## CaAl2Te4 in I422
r2SCAN+rVV10 results
formation enthalpy: -0.90 eV atom⁻¹

## TaNS2F6 in R-3
HSE06 results
formation enthalpy: -2.10 eV atom⁻¹

## Ti2MoRu in Fm-3m
r²SCAN results
formation enthalpy: -0.40 eV atom⁻¹

## Cs1 F3 Tl2 in I4/mmm
r²SCAN results
formation enthalpy: -2.15 eV atom⁻¹

## Bi2 Pb5 in R-3m
r2SCAN+rVV10 results
formation enthalpy: 0.05 eV atom⁻¹

## H1 Pb1 Y1 in P-6m2
r²SCAN results
formation enthalpy: -0.66 eV atom⁻¹

## stibnite (Sb2S3)
r²SCAN results
formation enthalpy: -0.30 eV atom⁻¹
experiment: formation enthalpy = -36 kcal/mol (298 K)

## ScO(OH) in Cmc21
r2SCAN+D4 results
formation enthalpy: -2.85 eV atom⁻¹
experiment: ScO(OH) (orthorhombic): formation enthalpy = -1093.3 kJ/mol, or -2.8328 eV/atom (298 K)

## At2 Cd2 I2 O12 in P21
r2SCAN+rVV10 results
formation enthalpy: -0.67 eV atom⁻¹

## Sr2Re2O3N3 in R-3m
r²SCAN results
formation enthalpy: -1.65 eV atom⁻¹

## Al1 O5 Pm1 Sr2 in P4mm
r²SCAN results
formation enthalpy: -3.35 eV atom⁻¹

## orthorhombic SnF2
optB86b-vdW results
formation enthalpy: -2.37 eV atom⁻¹
experiment: SnF2 (monoclinic, C2/c): formation enthalpy = -649 kJ/mol